MS0 gives Al4GaSb3Se3 [Pmm2] (remark: doubtful: it includes the strain energy of another functional's geometry) an E_form of -0.52 eV/atom.
HSE12s gives a neutral vacant selenium site (site 7 of 9) in trigonal ordered PtSe1.8Te0.2 [P3m1] (supercell size: 45 atoms) a near-Fermi-level density of states (DOS, window half-width ≈ 0.4 eV) of 0.197 states/eV per atom.
DFT (r2SCAN) gives the (11-20) surface of Hf2GaC [P63/mmc] (4.9 Å film) an E_vac − EF of 3.55 eV.
N12 predicts that the (010) facet of monoclinic NbVO5 (niobium vanadium oxide) [P21/m] (5.5 Å slab) has an electron affinity (EA) of 4.97 eV.
DFT-PBEsol gives TlHgInBr6 [P312] a mean atomic volume of 34.0 Å3/atom.
DFT (r2SCAN) predicts that In4AsP3S4 [Cm] has a near-Fermi-level density of states (DOS, window half-width ≈ 0.4 eV) of 0.115 states/eV per atom and a formation energy referenced to the P21/m phases of InAsS and InPS of -3.330 meV/atom.
optPBE-vdW gives a neutral vacant tin site in monoclinic intermetallic ZnSn4 [C2/c] (supercell size: 30 atoms) a near-Fermi-level density of states (DOS, window half-width ≈ 0.4 eV) of 0.480 states/eV per atom.
BEEF-vdW predicts that tetragonal Co8Ge (cobalt germanide) [I4/mmm] has a near-Fermi-level density of states (DOS, window half-width ≈ 0.4 eV) of 1.100 states/eV per atom, a spin polarisation near the Fermi level of -61.76 % and a maximum site-projected spin moment of 1.536 μ_B.